| crystal | case | functional | remark | nuclear quadrupole coupling constant C_Q of ¹⁷O [MHz] | EFG asymmetry parameter η |
|---|---|---|---|---|---|
| underdense amorphous InGaZnO4 of density 5.53 g/cm³ | O atom (bonded to 1 In, 1 Ga and 1 Zn; 3.77 Å from the defect) at an O vacancy holding one H (charge +1; as H on metal; the missing O was bonded to 2 In, 1 Ga and 1 Zn; nearest metals Ga at 1.7 Å, Zn at 2.0 Å, In at 2.6 Å, In at 2.9 Å and Ga at 3.2 Å) | r2SCAN | such values missed their lab check; a learned potential made the glass | 5.95 | 0.53 |